DFT results

According to r²SCAN, diffusion of Re along the (10-11)[1-210] symmetric tilt GB in hcp Ru (remark: this method missed its lab check) has a segregation energy from its most stable site in bulk Ru (negative if bound) of -0.07 eV.